Computed values

When an O atom (bonded to 2 In and 1 Zn; 2.82 Å from the defect) at an O vacancy (charge 0; the missing O was bonded to 1 In, 1 Ga and 1 Zn; nearest metals Zn at 1.5 Å, Ga at 1.7 Å, In at 2.5 Å, In at 3.1 Å and Ga at 3.4 Å) in a-In–Ga–Zn–O with cation ratio In:Ga:Zn = 3:2:1 is calculated with LAK on r²SCAN geometries (remark: such values missed their lab check; a learned potential made the glass), the C_Q(¹⁷O) is 3.79 MHz.
When an ordered monolayer of the sulfonic acid C8H18O3S (R-SO3H → RSO3* + ½ H2, R = octyl) on bare (111)-oriented platinum surface (molecular coverage 5 nm⁻², 1 per periodic cell) is calculated with BEEF-vdW on rev-vdW-DF2 geometries (remark: this kind of calculation missed its lab check; such changes were mostly too negative; includes a rearrangement of the surface), the ΔΦ is -2.23 eV.
We ran r2SCAN on O-doped 3C-SiC (F-43m) with 3.12% of the Si sites substituted (1.5×10²¹ cm⁻³) (ordered neutral dopants, lattice constants fixed at pristine r2SCAN values, dopant site symmetry mm2, SOC neglected) (remark: not checked against measurements; other states lie between the host-like edges) and found that its calculated doped-supercell band gap (filled to empty bands, sampled k-points) is 0.718 eV.
When gaseous SiCl2I2 (name: dichlorodiiodosilane) is calculated with G0W0@ωB97X-D3(BJ)//ωB97X-D3(BJ), the IE of occupied level 7, numbered from the top with degenerate levels merged is 12.6 eV, the IE of occupied level 8, numbered from the top with degenerate levels merged is 14.0 eV, the IE of occupied level 9, numbered from the top with degenerate levels merged is 14.8 eV and the IE of occupied level 10, numbered from the top with degenerate levels merged is 17.4 eV.
We ran PBEsol on the band of the free N-H stretch of hydrogen-bonded NH2 bonded to Hf and Si (one mode per cell) at the reacting site after the step N-H* + Hf(NMe2)4 → N-Hf(NMe2)3* + HNMe2 on β-Si3N4(10-10) with 4.5 NH2 and 4.5 NH per nm² (1.3 nm² cell) (remark: not checked against measurements; the product may have lower forms; rough, from few k-points) and found that its IR intensity per cell summed over both in-plane directions is 20 km/mol.
When an unsupported 2.9-nm-thick nanosheet with (0001) faces, made of Re (rhenium) (space group P6_3/mmc, #194) (thickness of 13 atomic planes) is calculated with PBEsol on rescaled r²SCAN geometries (remark: not checked against measurements), the per-atom excess energy E_exc vs. bulk (0 K) is 0.188 eV per atom and the energy relative to bulk, normalised to the nominal surface area (T = 0 K) is 2.98 J/m².
We ran B3LYP-D4/C-PCM on the aqueous cleavage of the Si-Si bond of SiH(NH2)2-SiH3 (a cluster model of silicon-rich nitride) by water (extra explicit H2O: 3, medium: pure water, mechanism: associative) (remark: this method missed its lab check) and found that its Gibbs free energy increase at 25 °C between the two points that define the ωB97M-V barrier is 65.6 kJ mol⁻¹.
When the band of the symmetric C-H stretch of CH3 bonded to N (4 modes per cell) at the reacting site after the step O-Mo(NMe2)3* → O-MoH(NMe2)2* + MeN=CH2 (earlier: Mo(NMe2)4 binds at O-H and loses NMe2 as HNMe2) on α-cristobalite SiO2(101) with 4.9 single silanols per nm² (1.6 nm² cell) is calculated with rev-vdW-DF2 (remark: not checked against measurements; the product may have lower forms), the IR band intensity per simulation cell (electric field along the surface normal) is 79 km/mol.
We ran harmonic transition-state theory on optB88-vdW//rev-vdW-DF2 on the SiCl2CH3* fragmentation step giving CH3* + SiCl2* on a CoSi2(110) slab with an Co/Si mixed termination (remark: the same calculation in rev-vdW-DF2 missed its lab check on barriers) and found that its log10 of the forward rate constant in s⁻¹ at 200 °C is 1.3, its log10 of the forward rate constant in s⁻¹ at 300 °C is 3.2, its log10 of the forward rate constant in s⁻¹ at 400 °C is 4.5 and its log10 of the reverse rate coefficient in s⁻¹ per surface site at 300 °C, for unit coverages of the reacting species is 5.8.
We ran PBEsol ΔSCF on r²SCAN+rVV10 geometries on a C atom (in CH3Al; bonded to 3 H and Al) of the adsorbed product of the step O-H* + O-AlMe2* → (O)2AlMe* + CH4 (earlier: AlMe3 monomer binds at O-H and loses Me as CH4) on amorphous Ta2O5 with 4.7 OH groups/nm² (adsorption density 0.79 nm⁻²) (remark: its lab check passed, but had no case like this; one small patch, and a learned potential made the glass; the surface is metastable, as it has a lower form; the product may have lower forms) and found that its BE(C 1s) relative to E_vac of the surface prior to adsorption (single-line experimental calibration) is 288.27 eV.
When the reaction Al(CH3)2* → AlCH3* + CH3* (decomposition of an adsorbed fragment; the group's CH3 moves to a surface Si atom that is three or more bonds from its site, and its Al atom bonds to a surface Si atom that is two bonds from its site) at the two atoms of one dimer (Si-Al(CH3)2 and Si-CH3) on otherwise clean Si0.5Ge0.5(001)-2×1, strained to the lattice of Si (−2.0%) (2.36 nm² cell) is calculated with rev-vdW-DF2//r²SCAN+rVV10 (remark: r2SCAN+rVV10 missed its lab check on barriers; a state with two lone dangling bonds may have a lower, spin-polarized form; one random arrangement of the alloy; the surface rearranged as it relaxed), the Ea from the start of the path is 0.47 eV and the activation energy of the reverse reaction is 0.95 eV.
When GaAlAs2:Cd (P-4m2, 12.5% of Al sites, [Cd] = 1.4×10²¹ cm⁻³) (ordered alloy phase, periodic dopants in the neutral charge state, undoped r2SCAN lattice vectors, spin-orbit effects omitted) is calculated with r2SCAN (remark: not checked against measurements), the free-hole-to-acceptor ratio p/NA is 1.
We ran HSE06-D3(BJ) on the band of the bend of OH bonded to two Hf (the 2nd highest in wavenumber of 3 such; 4 modes per cell) on hydroxylated m-HfO2(001) with 7.6 bridging OH/nm² (cell area 1.1 nm²) (remark: such values missed their lab check in r2SCAN+rVV10) and found that its intensity-weighted centroid of the harmonic frequencies is 722 cm⁻¹.
We ran transition-state theory on RPBE with r²SCAN+rVV10's prefactor on an individual Mg adatom at the Zn(0001) B-step with triangular microfacets (remark: the same calculation in r2SCAN+rVV10 missed its lab check on barriers; the prefactor is assumed, and may be tenfold off; only a scale, as the barrier is under 3 kT) and found that its single-path rate of adatom descent at the step via atomic exchange at 25 °C is 5.5e+11 s⁻¹, its single-path rate of adatom descent at the step via atomic exchange at 100 °C is 6.8e+11 s⁻¹, its single-path rate of adatom descent at the step via atomic exchange at 250 °C is 8.7e+11 s⁻¹ and its single-path rate of adatom descent at the step via atomic exchange at 400 °C is 1e+12 s⁻¹.
We ran PBEsol at r²SCAN's lattice on the (B_{Si} + S_{C}) complex in 4H-silicon carbide (space group P6_3mc, #186) (4H polytype, charge 0, C3v symmetry, atom: the defect's B, with 3 C and 1 S as neighbours) and found that its Einstein wavenumber ν̃_E in the stiffest direction with the remaining atoms held fixed is 692 cm⁻¹.
When an O atom (bonded to 1 In, 1 Ga and 1 Zn; 3.01 Å from the defect) at an O vacancy holding one H (charge +1; as H on metal; the missing O was bonded to 1 Ga and 2 Zn; nearest metals Ga at 1.8 Å, Zn at 1.9 Å, Zn at 2.1 Å, Zn at 2.9 Å and Ga at 3.3 Å) in amorphous In-Ga-Zn oxide (In:Ga:Zn = 2:1:3) is calculated with r2SCAN (remark: such values missed their lab check; a learned potential made the glass), the C_Q(¹⁷O) is 3.08 MHz and the EFG asymmetry parameter η is 0.61.
We ran optB86b-vdW on r²SCAN geometries on La on Al's site in NbAl3 (space group I4/mmm) (the lowest of the inequivalent sites, rich limits set by the pure elements or spontaneous vacancies, ignoring other compounds) (remark: not checked against measurements) and found that its defect formation energy of dissolved La, Nb-rich chemical potentials, bulk La reference is 2.40 eV and its defect formation energy of dissolved La, Al-rich chemical potentials, bulk La reference is 2.96 eV.
When the TS for S hopping inward at the tetragonal WSi2(112) surface with Si termination (between the most stable absorbed states of S at depths ≤ 2.15 Å and 2.15–4.3 Å, at 1.2 atoms/nm²) is calculated with rev-vdW-DF2 (remark: the saddle leads to a state with a displaced host atom), the largest atomic displacement in the host lattice is 2.28 Å and the host-lattice strain energy is 5.38 eV.
We ran PBEsol ΔSCF on r²SCAN+rVV10 geometries on a C atom (bonded to H and 2 C; one of 3 alike) of intact adsorbed pyridine on bare Cu2O(111) (coverage 0.81 per nm²) (remark: not checked against measurements; another termination may be more stable; the surface is metastable, as it has a lower form; includes a rearrangement of the slab; less sure, as electrons probably drifted into a level that the hole pulls down) and found that its C 1s core-level shift relative to C bonded to H and 2 C in gas-phase pyridine, averaged over 3 such atoms is -0.09 eV.
When the (Ti_{Hf} + V_{O}) complex in hafnon (hafnium silicate) (charge +1, spin 1/2, about Cs symmetry, nucleus: Si with 4 O at 1.63 to 1.65 Å, 3.56 Å from the atom with the most spin) is calculated with DD-PBE0 on HSE06 geometries, the Voronoi spin population of the atom is 0.002 electrons.
When reacted NH3 (turned into NH4 (with H from the slab, with no bond to the surface)) on zinc-blende ZnS(110) with one H2S per top-layer Zn, one third dissociated to SH + H (adsorption density 0.82 nm⁻²) is calculated with r²SCAN on r²SCAN+rVV10 geometries (remark: the surface is metastable, as it has a lower form; other products may be lower), the ΔE_vac relative to the adsorbate-free surface is -0.94 eV.
We ran RPBE on a single Ta adatom on TiN(111) with 1 ML of F occupying the sites of the next N layer (adsorbate–surface reactions permitted) (remark: the same calculation in r2SCAN+rVV10 missed its lab check; it reacts with the surface, and a lower structure may well be missing; an idealized termination) and found that its binding energy relative to the free atom (positive = bound) is 4.39 eV.
We ran transition-state theory with Eckart tunneling on PBE0-D3(BJ)//ωB97X-D3(BJ) on the gas-phase ligand exchange Ru(EtCp)(dmpd) + AlCl3 → Ru(EtCp)Cl + Al(dmpd)Cl2 (dmpd: 2,4-dimethylpentadienyl) (remark: not checked against measurements; in ωB97M-V at 300 °C it's limited by the products' separation, so only an upper bound; overstated, as the saddle lies below the reactants; the pair may be trapped as a complex) and found that its log10 k at 100 °C (high-pressure limit, k in cm³ molecule⁻¹ s⁻¹) is -29.6, its log10 k at 200 °C (high-pressure limit, k in cm³ molecule⁻¹ s⁻¹) is -24.9, its log10 k at 300 °C (high-pressure limit, k in cm³ molecule⁻¹ s⁻¹) is -21.9 and its log10 k at 400 °C (high-pressure limit, k in cm³ molecule⁻¹ s⁻¹) is -19.8.
When helium hopping between interstitial positions in TiAl (titanium aluminide) (space group P4/mmm, #123) (fastest direction: [001]) is calculated with r²SCAN+rVV10 + harmonic transition-state theory on rescaled r²SCAN geometries and vibrations (remark: not checked against measurements; run without spin, though r2SCAN would give the crystal moments; most of the impurity would be trapped at vacancies, so a measured diffusivity would be lower), the log₁₀[D(100 °C)/(m² s⁻¹)] is -9.8, the log₁₀[D(400 °C)/(m² s⁻¹)] is -8.2, the log₁₀[D(800 °C)/(m² s⁻¹)] is -7.6, the activation energy for diffusion from the Arrhenius slope at 400 °C is 0.25 eV and the log10 D0 (D0 in m²/s, T = 400 °C) is -6.4.